First-principles data

Calculations on one Kr atom in GeSe2 (amorphous) (guest stationary in the most stable position of one cell, its centre 3.64 Å from the nearest atom of the empty glass, nearest guest–host pair Kr–Se at 3.75 Å) with r2SCAN+rVV10 (remark: a learned potential made the glass) yield a Bader charge of Kr of -0.02 e, a largest displacement of an atom of the glass of 0.13 Å and a strain energy of the glass of 0.01 eV.

Calculations on one Kr atom in Zr2Al2O7 (amorphous) (guest stationary in the most stable position of one cell, its centre 1.76 Å from the nearest atom of the empty glass, nearest guest–host pair Kr–O at 2.67 Å) with r2SCAN+rVV10 (remark: a learned potential made the glass; bonds of the glass change) yield a Bader charge of Kr of 0.00 e, a largest displacement of an atom of the glass of 1.05 Å and a strain energy of the glass of 2.00 eV.

With r2SCAN+rVV10, we obtain for one Kr atom in MgAl2O4 (amorphous) (TS geometry at one supercell's bottleneck, centred 0.8 Å from the nearest atom of the empty host, with a closest Kr–Al contact of 2.43 Å) (remark: a learned potential made the glass; bonds of the glass change; a lower path may be missing) a Bader charge of Kr of -0.05 e, a largest displacement of an atom of the glass of 1.96 Å and a strain energy of the glass of 4.06 eV.